Calculated properties

formula  space group  case  method  result
RuNiGe$_2$(100) surface  P2$_1$, no. 4  film 14.3 angstroms in thickness  r2SCAN meta-GGA  density of states within about 0.2 eV of the Fermi level 0.424 states/eV per atom
MnP-type NiGe(100) surface  -  film 8.0 angstroms in thickness  revPBE  density of states within about 0.2 eV of the Fermi level 0.563 states/eV per atom
CaCoNiP$_2$(100) surface  I$\bar{4}$m2, no. 119  film 7.7 angstroms in thickness  PW91  density of states within about 0.2 eV of the Fermi level 0.586 states/eV per atom; largest spin moment on one atom 0.000 μB
WTiS2Se2  Cm  sheet, 2 layers  DFT-LDA  density of states within about 0.2 eV of the Fermi level 0.451 states/eV per atom
CoSi2  -  (110) film, about 11 Å thick  RPBE  density of states within about 0.2 eV of the Fermi level 0.451 states/eV per atom
Zr$_2$NbN$_3$(10$\bar{1}$0) surface  P$\bar{3}$m1, no. 164  film 8.3 angstroms in thickness  DFT (PBEsol)  density of states within about 0.2 eV of the Fermi level 0.559 states/eV per atom
PtNiTe$_2$(11$\bar{2}$0) surface  R3m, no. 160  film 7.8 angstroms in thickness  DFT-LDA  density of states within about 0.2 eV of the Fermi level 0.645 states/eV per atom
TaNbAsP  Imm2, no. 44  -  DFT (PBEsol)  density of states within about 0.2 eV of the Fermi level 0.172 states/eV per atom